Calculated properties

formula	symmetry	case	functional	result
Au₃Cd	Pm-3m	-	optB88-vdW	average DOS within approximately ±0.2 eV of the Fermi level 0.307 states/eV per atom
SnGe₃S₂Se₂	Pm	-1.2% strain applied along the [010] axis	rev-vdW-DF2	distance from germanium to the furthest atom in its first coordination sphere 2.655 Å; average lateral strain 0.536 %
ScInO3	C2/m	-	PBEsol	D_calc 5.477 g cm⁻³; average nearest-neighbor distance 2.051 Å; unit-cell parameter a 11.98 Å; unit-cell parameter b 3.213 Å; unit-cell edge length c 6.820 Å; lattice parameter β (conventional cell) 106.3 deg
HfZrO4	Cmmm	+0.8% uniaxial strain along [001]	PBEsol	distance from oxygen to the furthest atom in its first coordination sphere 2.100 Å; average lateral strain -0.264 %